First-principles data

Crystal  Symmetry  Case  Functional  Result
orthorhombic barium titanium oxide (Ba4Ti3O10)  Fmm2  P_{O} defect (site 2 of 4), 1 of 20 replaced  r²SCAN  total magnetic moment per cell 1 μ_B; largest local magnetic moment (spin contribution) 0.718 μ_B
In2Al2PAs3  Cmm2  -  HSE  bulk modulus 70 GPa